Within r2SCAN shifted to the HSE06 gap, Bi2AcO4Br (P4/mmm) is found to have a calculated onset above band gap of 1.16 eV, an onset of direct absorption at 10 per μm of 3.92 eV, a direct absorption at 589 nm of 0.00 per μm and an efficiency of an ideal solar cell 0.5 μm thick by direct absorption of 2.6 %. Within r2SCAN shifted to the HSE06 gap, Cs2Au2Hg (C2/c) is found to have a calculated onset above band gap of 0.59 eV, an onset of direct absorption at 10 per μm of 1.03 eV, a direct absorption at 589 nm of 46 per μm and an efficiency of an ideal solar cell 0.5 μm thick by direct absorption of 0.3 %. Within r2SCAN+rVV10 shifted to the HSE06 gap, Ba2Li2AsP (P-6m2) is found to have a calculated onset above band gap of 0.04 eV, an onset of direct absorption at 10 per μm of 2.23 eV, a direct absorption at 589 nm of 4.2 per μm and an efficiency of an ideal solar cell 0.5 μm thick by direct absorption of 28.2 %. Mn3GeS7 (P1) was studied in r2SCAN+rVV10 shifted to the HSE06 gap, where its calculated onset above band gap equals 0.40 eV, its onset of direct absorption at 10 per μm equals 1.62 eV, its direct absorption at 589 nm equals 12 per μm and its efficiency of an ideal solar cell 0.5 μm thick by direct absorption equals 21.0 %. Within r2SCAN+rVV10 shifted to the HSE06 gap, AuFr2Cl4 (P4/mmm) is found to have a calculated onset above band gap of 0.02 eV, an onset of direct absorption at 10 per μm of 1.82 eV, a direct absorption at 589 nm of 0.00 per μm and an efficiency of an ideal solar cell 0.5 μm thick by direct absorption of 4.4 %. Within r2SCAN+rVV10 shifted to the HSE06 gap, TlCsSe (P4/nmm) is found to have a calculated onset above band gap of 0.11 eV, an onset of direct absorption at 10 per μm of 2.68 eV, a direct absorption at 589 nm of 5.2 per μm and an efficiency of an ideal solar cell 0.5 μm thick by direct absorption of 27.4 %. SnPdCa2O6 (P2_1/c) was studied in r2SCAN shifted to the HSE06 gap, where its calculated onset above band gap equals 0.30 eV, its onset of direct absorption at 10 per μm equals 3.11 eV, its direct absorption at 589 nm equals 0.00 per μm and its efficiency of an ideal solar cell 0.5 μm thick by direct absorption equals 7.7 %. Within r2SCAN shifted to the HSE06 gap, CsAgSe2O8 (C2/m) is found to have a calculated onset above band gap of 0.13 eV, an onset of direct absorption at 10 per μm of 2.42 eV, a direct absorption at 589 nm of 0.00 per μm and an efficiency of an ideal solar cell 0.5 μm thick by direct absorption of 16.3 %.